Simulation summary

orthorhombic MoNiRh (Imm2, no. 44) was studied in r2SCAN, where its shortest Mo–Rh distance equals 2.60 Å and its shortest Mo–Ni distance equals 2.63 Å.
Bi4V2O11 (P-1) was studied in r2SCAN, where its occupation n_6s per Bi atom equals 1.8, its occupied Bi 6s band center relative to the valence band maximum equals -8.03 eV, its occupation n_6p per Bi atom equals 1.2, its occupied Bi 6p band center relative to the valence band maximum equals -3.65 eV, its occupation n_3d per V atom equals 2.9 and its occupied V 3d band center relative to the valence band maximum equals -3.69 eV.